First-principles data

r2SCAN meta-GGA gives trigonal Na₅Sc₃Se₄ (space group P3̄m1, No. 164) a density of 2.82 g/cm³, an energy above competing phases of 53 meV/atom, a cohesive energy of 3.50 eV/atom and a states at Fermi level of 0.47 per eV per atom.
HSE06 hybrid DFT predicts that triclinic V₂Mo₂O₁₁ (space group P1, No. 1) has a calculated band gap of 2.5 eV.
Boltzmann equation in PET-MAD, on a structure that the potential relaxed and DFT didn't gives trigonal MgTiVCo₂Sb₃ (space group P3m1, No. 156) (temperature: 300) a share of the lattice thermal conductivity that is tunnelling between modes at 300 K by the Boltzmann equation in a learned potential of 7.19 %, a share of the heat-carrying phonons' scattering that is by four-phonon collisions at 300 K by the Boltzmann equation in a learned potential of 11.7 %, a free path beyond which half of the heat is carried at 300 K by the Boltzmann equation in a learned potential of 18.9 nm, a lattice thermal conductivity along a at 300 K by the Boltzmann equation in a learned potential of 3.30 W/(m K), a lattice thermal conductivity along b at 300 K by the Boltzmann equation in a learned potential of 3.30 W/(m K) and a lattice thermal conductivity along c at 300 K by the Boltzmann equation in a learned potential of 1.98 W/(m K).
the Bethe-Salpeter equation (on r2SCAN's bands) gives orthorhombic BPH₄ (space group Amm2, No. 38) a binding energy of the lowest singlet exciton by the Bethe-Salpeter equation of 1.083 eV, a height of the first bright exciton above the lowest singlet of 0.000 meV, a separation of the lowest singlet from the first that isn't dark of 0.000 meV, a total oscillator strength of the first bright exciton of 11.73 per nm³, a best-polarised oscillator strength of the first bright exciton of 35.2 per nm³ and a height of the lowest singlet exciton above the lowest triplet of 303.9 meV.